Computed values

With PBEsol on HSE06 geometries, we obtain for the Ta(i) defect in c-elemental silicon (charge +1, spin 1, about C3v symmetry, nucleus: Ta with 10 Si at 2.44 to 2.81 Å, part of the defect and with the most spin) (remark: transition-metal guests' couplings missed their lab check; the ground state is unsure; sensitive to the k-mesh; much of the isotropic part may be the PAW potential's error; the PAW potential made test molecules' isotropic parts too large; the orbital term is left out, and may be large; the isotropic part lacks core polarization) an A_iso(¹⁸¹Ta) of -36.0 MHz.